Calculations on Be substituting for Ge in orthorhombic MgGeN2 (space group Pna21) (1 in 8) with mBEEF (remark: doubtful: it includes the strain energy of another functional's geometry) yield a substitution energy of 2.90 eV.
With DFT (PBEsol), we obtain for Sb₄Te₄Se₃S (space group P1) a bulk modulus of 22 GPa.
With hybrid DFT (HSE06), we obtain for the (001) surface plane of titanium molybdenum germanide Ti₂MoGe₆ (space group C222) (20.1 Å thick layer) (remark: doubtful: it includes the strain energy of another functional's geometry) a surface energy of 1.74 J/m2.
Calculations on the intermetallic Sc₄TiIr₅(110) surface (space group P4/mmm) (8.7 Å thick layer) with hybrid DFT (HSE06) yield a work function of 4.25 eV.
With DFT (PBEsol), we obtain for the intermetallic La₅Pt₂(001) surface (space group C2/c) (7.2 Å thick layer) a surface energy of 0.95 J/m2.
Calculations on the intermetallic Pt₆Zn₈Al(101̄1) surface (space group R3̄) (11.7 Å thick layer) with DFT (r2SCAN) yield a surface energy of 1.36 J/m2.
With DFT (r2SCAN), we obtain for the CdAg₂SiSeTe₃(010) surface (space group Cm) (8.8 Å thick layer) a computed smallest direct gap of 1.270 eV.
Calculations on a neutral Zn antisite on the Cd site in magnesium cadmium zinc selenide MgCdZnSe₃ (space group P6₃mc) (cell size N_atoms = 36) with DFT (r2SCAN) yield a mean outward shift of the defect site's first shell of neighbours of -0.160 Å and a largest shift of a host atom of 0.195 Å.
With vdW-DF3-opt1, we obtain for AsP₃Te₆ (space group Cm) a volume of 26.1 Å³/atom.
Calculations on Cd5S4Se (space group I-4) with WC (remark: doubtful: it includes the strain energy of another functional's geometry) yield a formation energy of -0.62 eV/atom.
With PBEsol+DMFT, we obtain for a (001) slab of erbium titanium germanide ErTiGe (thickness ≈ 8 Å, Gd substituted for the outermost Er) a largest lasting moment of a d shell in the paramagnet of 0.399 μB, a largest instantaneous moment of a d shell of 1.656 μB and a mass enhancement of the quasiparticles of 1.411.
Calculations on Ag substituting for Hf in cotunnite HfO2 (space group Pnma) (1 in 8) with r2SCAN+D3(BJ) yield a computed widest gap near the Fermi level of 3.458 eV and a computed gap between filled and empty levels of 0.451 eV. Experimentally, undoped HfO2 (monoclinic, P21/c) has a band gap of 5.7 eV.
With AM05, we obtain for O substituting for F in NaSrGaF6 (space group P312) (16.7% O) a net spin moment of the cell of 1 μB and a largest spin moment on one atom of 0.774 μB.
With TASK, we obtain for the (11-20) surface of Ag3Al4 (space group R-3m) (5.9 Å film) (remark: doubtful: the cells may differ in a second way, such as a distortion that only some of them made, so their differences needn't come from the stated change) a density of states within about 0.2 eV of the Fermi level of 0.205 states/eV per atom.
With rVV10, we obtain for the iridium tin sulfide IrSnS₄ (space group C2/m) (remark: without LO-TO splitting) a highest zone-center phonon of 329 cm-1.
Calculations on Cu3NiTe2Se2 (space group Cmm2) with AM05 yield a density of states within about 0.4 eV of the Fermi level of 0.751 states/eV per atom and an energy of mixing from Cu3NiTe4 and Cu3NiSe4 in the P-43m structure of -10.15 meV/atom.
With DFT (r2SCAN), we obtain for a neutral Ca vacancy in Ca2Mg2CuP3 (space group P63/mmc) (48-atom cell) (remark: doubtful) a net spin moment of the cell of 0.472 μB and a largest spin moment on one atom of 0.039 μB.
With DFT (r2SCAN), we obtain for the (10-11) surface of Co7Pt6 (space group R-3m) (4.0 Å film) a density of states within about 0.2 eV of the Fermi level of 0.887 states/eV per atom, a spin polarisation near the Fermi level of -60.74 % and a largest spin moment on one atom of 2.221 μB.
With PET-OMAD-S (machine-learned potential), we obtain for a neutral W vacancy (site 2 of 4) in VW7 (space group P4/mmm) (32-atom cell, V-rich) a formation energy of 3.80 eV.
With DFT (r2SCAN), we obtain for a Cu atom occupying a Ni lattice site (site 2 of 3) in intermetallic MgHf₂Ni₉ (space group C2/m) (1 out of 27) (remark: doubtful) a net spin moment of the cell of 3.651 μB.
With HISS, we obtain for the indium aluminum oxide In₃AlO₆ (space group P6̄m2) a computed band gap of 3.76 eV.
Calculations on the palladium germanide Pd₂Ge (space group I4/mmm) with r2SCAN+rVV10 yield a formation energy of -0.44 eV/atom.
Calculations on the (100) surface plane of europium iridium silicide EuIr₂Si₂ (space group I4/mmm) (6.1 Å thick layer) with DFT (PBEsol) yield a density of states within about 0.2 eV of the Fermi level of 1.138 states/eV per atom, a spin polarisation near the Fermi level of 60.95 % and a largest spin moment on one atom of 6.786 μB.
Calculations on a P atom occupying a Te lattice site in zirconium indium telluride ZrInTe (space group P4/nmm) (1 out of 8) with DFT (PBEsol) yield a substitution energy of 0.37 eV.